Task: estimate the PBE0-D3(BJ) on r2SCAN+rVV10 geometries result for the reaction P-O + HCl → P-Cl + H-O of one molecule with one P-O bond in Si32P4O74 supercell representing PSG with Si/P = 8 (mean value for 3 representative bonds) (remark: the same calculation in r2SCAN+rVV10 missed its lab check on reaction energies; the glass is a bond-switching model).
Answer: reaction energy (from the free gas and the empty glass, negative if favourable) 0.72 eV

Q: What does r2SCAN+rVV10 give for the reaction Ge (second layer) + Si (top layer) → Ge (top layer) + Si (second layer) (direct exchange between the top two layers; the two bonded atoms swap places directly, with no adatom or vacancy to help) on H-covered Si(001)-2×1, strained by +3.0% in its plane (2.51 nm² cell) (remark: not checked against measurements)?
A: The activation barrier is 3.64 eV and the reverse barrier is 3.51 eV.

Task: estimate the HSE06 on r2SCAN geometries result for interstitial Be in amorphous Si3N4 (ensemble mean over amorphous models, lowest-energy site in each) (remark: not checked against measurements; a learned potential made the glass; the guest binds to a flaw of the glass in some cells).
Answer: transition level above valence band (+2/0) 2.16 eV

Q: What does HSE06 on r2SCAN geometries give for interstitial Ta at the Lomer edge dislocation in Si [Fd-3m] (Burgers vector 1/2⟨110⟩, line along ⟨110⟩, glide plane (001), core structure: 5/7 ring, one defect per 15.4 Å of line) (remark: not checked against measurements; the crystal between the cell's cores is strongly sheared)?
A: The transition level above the bulk valence band (0/-1, in the bulk) is 0.98 eV.

Q: What does HSE06 on r2SCAN+rVV10 geometries give for layered hexagonal (held flat) AlN with Si on 18.8% of the cation sites and compensating vacancies on 6.25% of the cation sites (stress-free, one quasi-random Al36Si9N48 cell) (remark: not checked against measurements)?
A: The energy relative to the wurtzite phase is 228.6 meV per formula unit.

Q: What does transition-state theory on r2SCAN+rVV10 give for the reaction Ru(tmm)(CO)3 → Ru(tmm)(CO)2* + CO* (Ru(tmm)(CO)3 = tricarbonyl(trimethylenemethane)ruthenium) at a full inhibitor layer of acetylacetone (enol) (bound by Hacac → C5H7O2* + ½ H2; 2.7 per nm²), less one molecule per cell, on bare Co(0001) (1.47 nm² cell, gas at 10 Pa) (remark: not checked against measurements; a higher saddle may lie on the way; from a constrained structure, not a true saddle; the product can fall back, so it assumes a further step that takes 1 s; with estimated vibrations)?
A: The log10 of the net rate per site in s⁻¹, ignoring competing reactions (150 °C) is -3.9, the log10 of the net rate per site in s⁻¹, ignoring competing reactions (250 °C) is -3.4 and the log10 of the net rate per site in s⁻¹, ignoring competing reactions (350 °C) is -3.0.

Q: What does r2SCAN+rVV10//rev-vdW-DF2 give for the reaction Ir(CH2CHCHCH2)(Cp)* + H* → Ir(CH2CHCHCH2)* + CpH* on Ir(211) (remark: this method puts whole depositions too far uphill)?
A: The reaction energy (each species adsorbed separately) is -1.54 eV.

Q: What does RPBE give for a pseudomorphic Nb overlayer on Au(111) (remark: the same calculation in r2SCAN+rVV10 missed its lab check on wetting)?
A: The energy per atom to add monolayer 1 from the unstrained bulk metal (negative if it wets) is 0.89 eV, the energy per atom to add monolayer 2 from the unstrained bulk metal is -0.14 eV, the energy per atom to add monolayer 3 from the unstrained bulk metal is 0.11 eV, the change in surface energy from the first monolayer, against the bulk metal is 1.88 J/m², the binding energy per atom of the first monolayer against free atoms (positive if bound) is 5.49 eV and the energy per atom to bury the first monolayer under the substrate's top layer is -0.97 eV.

Task: estimate the r2SCAN+rVV10 result for w-AlN with 16.7% La on the cation sublattice, ordered as complete columns parallel to c (unstrained Al40La8N48 supercell).
Answer: mean Born effective charge of Al (perpendicular to c) 2.61 e, mean Born effective charge of Al (along c) 2.60 e, mean Born effective charge of La (perpendicular to c) 3.89 e, mean Born effective charge of La (along c) 4.07 e, mean Born effective charge of N (perpendicular to c) -2.82 e and mean Born effective charge of N (along c) -2.84 e

Q: What does r²SCAN give for H at an interstitial site in amorphous In-Ga oxide (In:Ga = 1:2 at. ratio) (-1 charge, hydroxyl H on an O linked to Ga at 1.81, 2.06 Å, next O at 1.86 Å from H) (remark: a learned potential made the glass; this method's wavenumbers just missed their lab check)?
A: The harmonic O-H stretch wavenumber is 3401 cm-1, the O-H bond length is 0.981 Å and the Bader charge of H is 0.63 e.

Q: What does a collision-limit estimate on PBE0-D3(BJ) give for the gas-phase reaction Hf(NMe2)3(OH) → Hf(NMe2)2(OH) + NMe2 (remark: not checked against measurements)?
A: The log10 of an upper bound on the high-pressure rate constant in s⁻¹ (200 °C) is -21.3, the log10 of an upper bound on the high-pressure rate constant in s⁻¹ (300 °C) is -14.2 and the log10 of an upper bound on the high-pressure rate constant in s⁻¹ (400 °C) is -9.2.

Q: What does PBE0-D3(BJ)//ωB97X-D3(BJ) give for the electron-impact fragmentation of MoBr2(CO)2 gas into the anion MoBr2(CO)⁻ and the cation CO⁺ (remark: not checked against measurements)?
A: The thermochemical threshold energy at 0 K is 13.38 eV.

Q: What does r2SCAN-D4/SMD//B3LYP-D4 give for the wet-chemical oxidation of the silicon–germanium bond in SiH2(OH)–GeH3 (SiGe cluster model) by aqueous peracetic acid (multistep oxidation in 1 M etchant with 3 extra explicit solvent waters) (remark: this method missed its lab check; the change with temperature is unreliable; ωB97M-V's barriers for Ge and SiGe are far above those from measured etch rates)?
A: The log10 of the Eyring rate per bond in s⁻¹ (80 °C, 1 mol/L of etchant) is 2.8.

Q: What does HSE06-D3(BJ)//r2SCAN+rVV10 give for the reaction ZrH2* + F* + H2(g) → ZrH3* + HF(g) at a top Zr atom (originally bonded to already come out onto the surface, 6.4 Å from its site, and has 6 F) on F-terminated m-ZrO2(-111) (18.0 F nm⁻²) (rebuilt surface geometry, in-plane cell area 1.33 nm²) (remark: not checked against measurements; includes a rearrangement of the surface; the surface has many rebuilt forms, and lower ones may exist; the surface is metastable, as it has a lower form)?
A: The reaction energy of the ligand's uptake is 1.39 eV.

Q: What does r2SCAN-D4//ωB97X-D3(BJ) give for the gas-phase dissociative electron attachment e⁻ + Si(SiH3)3 → Si(SiH3)2⁻ + SiH3 (remark: not checked against measurements)?
A: The thermochemical threshold energy at 0 K is 0.52 eV.

Q: What does HSE06 on r2SCAN geometries give for the shifted antiphase boundary on (110) in ZnS [F-43m] (after sliding sideways from the ideal structure, repeated every 31 Å) (remark: not checked against measurements; a shift away from the gap comes only from the repetition)?
A: The calculated band gap narrowing is 0.084 eV, the valence band edge relative to the perfect crystal's is 0.109 eV and the conduction band edge relative to the perfect crystal's is 0.024 eV.

Q: What does RPBE-D3//r2SCAN+rVV10 give for ZnMe2 adsorbed on bare bixbyite In2O3(111) (coverage 0.56 per nm², reacted: split into ZnCH3 (on O) and CH3 (on O), 1 Zn-C bond opened) (remark: not checked against measurements; electrons probably enter the slab's conduction band, so it's sensitive to the cell and method; other products may be lower)?
A: The reactive adsorption energy from the gas (negative if exothermic) is -1.86 eV.

Q: What does CCSD(T)//ωB97X-D3(BJ) give for the gas-phase dissociative ionization e⁻ + NHEt → NEt⁺ (rearranged) + H + 2 e⁻ (parent molecule: ethylaminyl radical) (remark: not checked against measurements)?
A: The thermochemical threshold energy at 0 K is 10.58 eV.

Q: What does r2SCAN+rVV10 give for ZrCl4 on unpassivated hexagonal La2O3(0001) (associative (non-dissociative) adsorption at 0.83 nm⁻²)?
A: The net Bader charge on the adsorbate is -0.34 e and the vacuum level shift on adsorption is 0.97 eV.

Task: estimate the r²SCAN result for an In atom (bonded to 5 O at 2.06 to 2.25 Å) in amorphous mixed oxide of indium, gallium and zinc in the atomic proportions 1:4:1 (melt-quench model no. 2, without defects) (remark: such values missed their lab check, which had only other elements; a learned potential made the glass).
Answer: quadrupole coupling C_Q of ¹¹⁵In -224 MHz and field-gradient asymmetry η 0.87

Task: estimate the HSE06 result for an H atom in an interstitial position near the boundary between monoclinic HfO2(001) and amorphous SiO2 (0.5 Å from interface 2 in a-SiO2, bonded to 1 O for q = +1 and to 2 Hf for q = -1) (remark: one site in one model; this method missed its lab check; includes rebonding).
Answer: mass-weighted displacement ΔQ between the charge states (+1/-1) 7.1 amu^½ Å

Task: estimate the HISS result for H at an interstitial site in amorphous In-Zn oxide (In:Zn = 2:1 at. ratio) (sample #6 (168 atoms), Fermi level at the CBM, relative to ½H2) (remark: a learned potential made the glass; not checked against measurements).
Answer: formation energy at the most stable site (charge +1) -0.87 eV and formation energy at the most stable site (charge -1, counting only the hydride at -1) 0.82 eV

Q: What does RPA on r2SCAN's orbitals give for a single Cu impurity in porous organosilicate glass (SiCOH) with methyl groups numbering two-thirds of the Si atoms (net charge +1, mean of the cells) (remark: not checked against measurements; the glass is a bond-switching model; from 1 of 3 cells)?
A: The change from r2SCAN in the barrier to migrate 10 Å from its lowest site is -0.04 eV.

Task: estimate the rev-vdW-DF2 result for solid Ti2(C3H9NSi)2(C5H4Me)2Cl2 (C3H9NSi has SMILES C[Si](C)(C)[N-2]) (molecular crystal, space group P-421c, 4 formula units per primitive cell).
Answer: density 1.374 g/cm³, lattice constant a 13.366 Å and lattice constant c 13.512 Å

Q: What does rev-vdW-DF2 give for the reaction SiF3CH3* → SiF2CH3* + F* on Ru/Si-terminated CsCl-type RuSi(110) (remark: this method missed its lab check)?
A: The activation barrier from the adsorbed reactant is 1.12 eV and the energy of the transition state relative to the gas-phase reactant is 0.84 eV.

Q: What does r2SCAN+rVV10 give for the reaction Al (adatom) + In (top layer) → Al (top layer) + In (adatom) (an adatom's exchange into the top layer) on InAs(110) clean surface (slab model with a 1.57 nm² lateral cell) (remark: its electronic state is in doubt)?
A: The zero-point correction to the activation barrier is -0.01 eV and the zero-point correction to the reaction energy is 0.01 eV.

Q: What does HSE06 on r2SCAN geometries give for an O atom (bonded to 1 Ga and 3 Zn at 1.85 to 2.11 Å) in amorphous mixed oxide of indium, gallium and zinc in the atomic proportions 3:1:2 (melt-quench model no. 6, without defects) (remark: such values missed their lab check; a learned potential made the glass)?
A: The quadrupole coupling C_Q of ¹⁷O is -3.36 MHz.

Q: What does B3LYP-D4/C-PCM give for the second transition state in the aqueous cleavage of the Si-N bond of Si(CH3)3-NHSiH3 (a cluster model of SiCN) by HF2⁻ (3 further explicit waters, etchant at 1 mol/L, associative path; at this point: Si-N breaks)?
A: The Si-N distance (bond to the leaving group) is 2.461 Å and the magnitude of the imaginary frequency is 80 cm-1.

Q: What does ωB97X-D3(BJ) give for the gas-phase reaction HN(CH3)2 + cyclo[OSiH2OSiH2OSiH2OSiH2] → CH3N(CH3)SiH2OSiH2OSiH2OSiH2OH (second reactant: a molecular model of a siloxane ring of four Si; surface modeled: silica)?
A: The reaction entropy at 298 K and 1 bar is -154.0 J/(mol K) and the zero-point contribution to the reaction enthalpy is 1.6 kJ/mol.

Task: estimate the r²SCAN result for the intrinsic-type stacking fault on the (111) plane of InP [F-43m] (2% in-plane biaxial tension (strain), periodic images 47 Å apart) (remark: not checked against measurements; a shift away from the gap comes only from the repetition).
Answer: calculated band gap narrowing -0.021 eV, valence band edge relative to the perfect crystal's -0.007 eV and conduction band edge relative to the perfect crystal's 0.014 eV

Q: What does ωB97M-V without VV10//ωB97X-D3(BJ) give for gaseous Ti(NMe2)2 (name: bis(dimethylamido)titanium) (remark: not checked against measurements)?
A: The mean static electronic polarizability is 20.0 Å³.

Q: What does HSE06 give for an oxygen divacancy in m-HfO2 (charge -1, spin 1/2, on the O site with 4 Hf at a mean 2.20 Å and the O site with 4 Hf at a mean 2.20 Å, about Ci symmetry, nucleus: Hf with 6 O at 2.04 to 2.26 Å, 3.32 Å from the atom with the most spin, mean of 2 alike) (remark: hardly checked against measurements for such a metal; the orbital term is left out, and may be large; the isotropic part lacks core polarization)?
A: The isotropic ¹⁷⁷Hf hyperfine coupling a is -13.1 MHz and the axial ¹⁷⁷Hf hyperfine coupling b (A∥ = a + 2b) is 2.88 MHz.